Within RPBE//rev-vdW-DF2, Ta(CH₃O)₅(NH₂)_ad on N-term. ε-TaN(101̄1) (remark: the same calculation in rev-vdW-DF2 missed its lab check; some starts fell apart, so it may be short-lived) is found to have a reaction energy of formation from solid tantalum and the gases CH₄, H₂O, NH₃ and H₂ of 2.09 eV.